Simulation summary

Calculations on a sheet of monoclinic ZrTaSnSe6 in Cm, monoclinic (2-layer) with TM yield a calculated Eg of 0.00 eV.

With HISS, we obtain for rhombohedral Rh2NiAl4 in R-3m, rhombohedral a calculated Eg of 0.00 eV.